the SnF3(001) surface in Fm-3m (t_film = 8.7 Å) was studied in GGA-PBEsol, where its surface energy per unit area equals 0.11 J/m^2. HfWC in P31m was studied in PET-OMAD-S (machine-learned potential), where its formation energy per atom equals -0.47 eV per atom. Within r²SCAN, S substituting for N (site 2 of 4) in MgAl6HfN8 in C2/m (1 in 16) is found to have a unit-cell parameter a of 19.59 Å, a length of lattice vector b of 2.960 Å, a length of lattice vector c of 5.141 Å, an average distance from the impurity site to the 6 nearest atoms of 2.250 Å and an atomic volume change ΔΩ/Ω0 of 4.221 %. the TiBi2(100) surface in Fddd (t_film = 4.3 Å) was studied in r²SCAN+SOC (remark: doubtful: it includes the strain energy of another functional's geometry), where its surface energy per unit area equals 0.65 J/m^2. Within HSE, a Te_P center (site 2 of 2) in Ga4NP3 in Pmm2 (on 1 of 12 sublattice sites) is found to have a theoretical largest eigenvalue gap in the neighborhood of the Fermi level of 0.589 eV and a theoretical HOMO-LUMO energy gap ΔEHL of 0.000 eV. La2PtSe in P63/mmc was studied in PET-OMAD-S (machine-learned potential), where its elastic stiffness c44 equals 16.16 GPa, its polycrystalline Poisson's ratio ν (Hill average) equals 0.396, its longitudinal wave velocity of the polycrystalline aggregate equals 3.342 km/s, its vt (polycrystal) equals 1.386 km/s and its Debye temperature from elastic constants equals 154.3 K. Within LDA, the CdHgSSe(11-20) surface in P3m1 (t_film = 4.2 Å) is found to have a theoretical energy gap of 2.08 eV. Within r²SCAN+SOC, SnSbAs2 in R3m is found to have a density of states N(E) averaged over approximately EF ± 0.4 eV of 0.394 states/eV per atom.